First-principles data

With GGA-PBE, we obtain for LaFe<sub>4</sub>C<sub>4</sub> (space group P4<sub>2</sub>/nmc) an a-axis lattice constant of 4.955 Å and a lattice parameter c of 6.990 Å. With PET-OMAD-S (machine-learned potential), we obtain for ScInO<sub>3</sub> (space group R3c) ((0001)-plane biaxial strain: -1.5%) an energy relative to the unstrained structure of 4.725 meV atom⁻¹ and an average in-plane stress (tensile positive) of -4.396 GPa.